Simulation summary

r2SCAN+rVV10 run on orthorhombic PtHfIrO6 (Pmn21) (remark: the magnetic order is undecided) finished: largest site-resolved magnetic moment = 0.26 Bohr magnetons, μ_0M = 0.02 T, magnitude of the spin polarization at the Fermi level = 5 %, FM stabilisation energy against the most favourable competing order = 1 meV per magnetic atom